First-principles data

HSE06 on r2SCAN geometries predicts that an O atom (bonded to 1 In and 2 Zn; 2.98 Å from the defect) at interstitial H (charge -1; as a hydroxyl; nearest metals Zn at 2.5 Å, Zn at 2.5 Å, Ga at 2.7 Å, In at 2.9 Å and Ga at 3.0 Å) in a-InGaZnO4 (remark: such values missed their lab check; a learned potential made the glass; it may ionize in a larger cell; metals trap two of the electrons, and in HSE06 such forms are almost never as stable as charge +1) has a quadrupole coupling C_Q of ¹⁷O of 4.59 MHz.

r2SCAN with semicore states predicts that an O atom (bonded to 2 Ga and 1 Zn at 1.82 to 1.95 Å) in a-InGaZnO (In:Ga:Zn = 1:3:6) (defect-free, quenched sample 4) (remark: such values missed their lab check; a learned potential made the glass) has a quadrupole coupling C_Q of ¹⁷O of 5.67 MHz.

LAK on r2SCAN geometries predicts that an O atom (bonded to 1 Ga and 3 Zn; 3.99 Å from the defect) at interstitial H (charge +1; as a hydroxyl; nearest metals Ga at 2.5 Å, Zn at 2.6 Å, In at 2.8 Å, In at 2.8 Å and In at 3.0 Å) in amorphous In-Ga-Zn oxide (In:Ga:Zn = 2:2:1) (remark: such values missed their lab check; a learned potential made the glass) has a quadrupole coupling C_Q of ¹⁷O of -1.90 MHz.

LAK on r2SCAN geometries gives an O atom (bonded to 2 Ga; 2.85 Å from the defect) at interstitial H (charge -1; as H on metal; nearest metals Ga at 1.5 Å, Ga at 2.0 Å, Ga at 3.2 Å, Zn at 3.3 Å and Ga at 3.6 Å) in amorphous Ga-Zn oxide (Ga:Zn = 5:1) (remark: such values missed their lab check; a learned potential made the glass; usually not the lowest form at this charge; includes a lasting rearrangement of the glass) a quadrupole coupling C_Q of ¹⁷O of -4.75 MHz.